* SiH [P-3m1], (0001) surface, ending in H over Si, from the bulk band edges: r²SCAN+rVV10 ionization potential 5.30 eV
* hexagonal Gd₂O₃ (011̄1), top layer O, then Gd, from the bulk band edges: r²SCAN ionization potential 5.57 eV
* indium titanium oxide In₂TiO₅ [Pnma], (001) facet, top layer O, then O and Ti, from the bulk band edges: HSE ionization potential 8.52 eV
* NbCa₇Si₂N₉ (010) [P2₁/m], top layer a half-occupied layer of Ca, then Ca, a half-occupied layer of Ca and 2 N, from the bulk band edges: r²SCAN (remark: The ionisation energy lies outside the usual range, so it may be wrong) ionization potential 1.61 eV
* rubidium silver niobium sulfide Rb₂AgNbS₄ [Fddd], (010) facet, top layer 2 S, then Rb₂AgNb, from the bulk band edges: HSE ionization potential 6.02 eV
* sodium magnesium arsenide NaMgAs [P4/nmm], (100) facet, top layer NaMgAs, then NaMgAs, from the bulk band edges: HSE ionization potential 4.65 eV
* Y4Hf3O12 [P-1], (112) surface, ending in O over O and 4 O, from the bulk band edges: HSE ionization potential 7.35 eV
* calcium copper fluoride Ca₂CuF₈ [C2/m], (110) facet, top layer F, then F and Cu, from the bulk band edges: HSE (remark: The electron affinity lies outside the usual range, so it may be wrong) ionization potential 10.42 eV
* copper tin iridium sulfide CuSnIrS₄ [Imma], (100) facet, top layer Sn, then S, from the bulk band edges: HSE ionization potential 5.25 eV
* strontium calcium oxide SrCa₂O₃ [P3̄m1], (213̄2) facet, top layer SrCa₂O₃, then SrCa₂O₃, from the bulk band edges: r²SCAN ionization potential 4.20 eV
* SrBi2Nb2O9 [Cmc21], (110) surface, ending in O over Bi, O and NbO, from the bulk band edges: r²SCAN ionization potential 6.78 eV
* copper cobalt gallium sulfide CuCo₄GaS₈ [F4̄3m], (100) facet, top layer a half-occupied layer of Cu, then 2 S, from the bulk band edges: r²SCAN ionization potential 5.66 eV
* barium rhenium sulfide Ba₂Re₆S₁₁ [R3̄c], (101̄4) facet, top layer S, then S, Re and S, from the bulk band edges: HSE ionization potential 4.81 eV
* orthorhombic Ti₂La₂O₇ (010) [Cmc2₁], top layer O, then LaO, from the bulk band edges: r²SCAN ionization potential 6.72 eV
* cubic double perovskite GaSr₂SbO₆ (100), top layer Sr₂O₂, then GaSbO₄, from the bulk band edges: HSE ionization potential 5.08 eV
* MnSr₂TeO₆ (121) [I4/m], top layer a half-occupied layer of Te, then SrO, from the bulk band edges: HSE ionization potential 4.20 eV
* Fe(IO3)3 [P63], (10-10) surface, ending in O over O, I and O, from the bulk band edges: HSE ionization potential 9.21 eV
* ordered Ba₀.₅Ca₀.₅As (0001) [P6̄m2], top layer a half-occupied layer of Ba, then As, from the bulk band edges: HSE (remark: The ionisation energy lies outside the usual range, so it may be wrong) ionization potential 1.46 eV
* Al₅C₃N (101̄0) [P6₃/mmc], top layer Al₃C₂, then Al₄C₂N₂, from the bulk band edges: HSE ionization potential 5.12 eV
* Ba3CaSi2 [Ibam], (110) surface, ending in half a plane of Ba over Ba, from the bulk band edges: r²SCAN ionization potential 1.94 eV
* GaAgSeS (111̄) [Cc], top layer S, then Ga, from the bulk band edges: r²SCAN ionization potential 5.98 eV
* 9R-MnBaO₃ (101̄1) [R3̄m], top layer BaO, then Ba, from the bulk band edges: HSE ionization potential 4.71 eV
* FeF3 [Pm-3m], (111) surface, ending in half a plane of F over Fe, from the bulk band edges: r²SCAN+U ionization potential 11.25 eV
* melilite-type Be₂Dy₂GeO₇ (201), top layer 2 O, then O, from the bulk band edges: HSE (remark: 4f levels left out) ionization potential 7.58 eV
* niobium oxide NbO₂ [I4₁/a], (101) facet, top layer 2 O, then 2 O and Nb, from the bulk band edges: HSE ionization potential 4.97 eV
* β-Bi₂O₃ (101), top layer Bi, then O, from the bulk band edges: r²SCAN ionization potential 5.18 eV
* Cs₃Y₂N₉H₁₈ (112̄0) [R3̄c], top layer 2 H, then 2 H and 2 Cs, from the bulk band edges: HSE ionization potential 4.39 eV
* Zn₆Ba₃Si₄TeO₂₀ (110) [C2/m], top layer O, then Zn (out of ZnO) and O, from the bulk band edges: r²SCAN ionization potential 6.61 eV
* double perovskite RuGdSr₂O₆ (001), top layer O, then 2 Sr, from the bulk band edges: r²SCAN ionization potential 3.62 eV
* CaBiO3 [R3], (10-17) surface, ending in Bi over O, from the bulk band edges: HSE ionization potential 5.01 eV
* Ba-Mg-Sn compound Ba₂Mg₁₂Sn₇ [P3̄], (112̄0) facet, top layer Sn, then Mg, from the bulk band edges: r²SCAN ionization potential 2.94 eV
* Ca₂Sr₂P₂O (001) [I4/mmm], top layer Sr, then P, from the bulk band edges: HSE ionization potential 3.27 eV